Computed values

## Ca2FeAlO5 (tetracalcium aluminoferrite) (space group Pnma)
HSE06 results
largest sphere-integrated Fe moment magnitude: 3.75 Bohr magnetons
largest sphere-integrated O moment magnitude: 0.18 Bohr magnetons

## Pb2MnSbO8 (space group C2/m)
r2SCAN results
unscreened plasma frequency: 1.05 eV
root mean square (RMS) electron velocity on the Fermi surface: 2.48 ×10⁵ m/s
resistivity–mean free path product (ρλ): 159 ×10⁻¹⁶ Ω m²
ħω_p,min: 0.97 eV
ħω_p (max): 1.14 eV
electrical resistivity times electron mean free path (ρ·λ) for transport along the best axis: 109 ×10⁻¹⁶ Ω m²

## Ba6Y3Cu6Co3O22 (space group P2/m)
r2SCAN+U results
magnetic moment per atom: 0.21 μB/atom

## Rb2MgZnF6 (space group P4/mmm)
r2SCAN results
abs(C_Q) for Mg: 0.629 MHz
position of the highest-frequency peak in the magnesium NQR spectrum: 0.189 MHz
EFG V_zz (Zn): -0.31 ×10²¹ V/m²
electric field gradient asymmetry η at the zinc nucleus: 0.00
abs(C_Q) for Zn: 0.924 MHz
position of the highest-frequency peak in the zinc NQR spectrum: 0.277 MHz

## ThGe2 (space group Cmmm)
r2SCAN results
ΔE_f: -0.67 eV atom⁻¹

## Y2WO6 (yttrium oxytungstate) (space group P212121)
r2SCAN shifted to the HSE06 gap results
zero-frequency electronic refractive index: 2.06
high-frequency relative permittivity: 4.25
589 nm refractive index: 2.11
long-wavelength birefringence: 0.008
birefringence at 589 nm: 0.009
Abbe number: 31

## Cs2Ce2USe6 (space group C2/m)
r2SCAN+rVV10 results
magnetic moment per atom: 0.00 μB/atom

## InBi4 (space group C2/m)
r2SCAN+rVV10 results
DOS at E_F with SOC: 0.48 per eV per atom

## calcite-type InBO3 (space group R-3c)
GW (G0W0 from r2SCAN) results
calculated E_gap: 5.56 eV
experiment: band gap 5.3 eV (calcite type, powder)

## α-PbO2-type GeO2 (space group Pbcn)
GW (G0W0 from r2SCAN) results
calculated E_gap: 4.61 eV
experiment: GeO2 (rutile, P42/mnm): optical gap 5.35 eV (direct-allowed transition)

## Mg4RhPdGe2 (space group P-6m2)
r2SCAN results
cell volume per atom: 17.5 A^3/atom

## LaCrSe3 (space group Pnma)
r2SCAN results
effective mass of electrons along the crystallographic b axis: 0.45 m_e
a-axis electron effective mass: 0.75 m_e
electron effective mass along the c axis: 0.98 m_e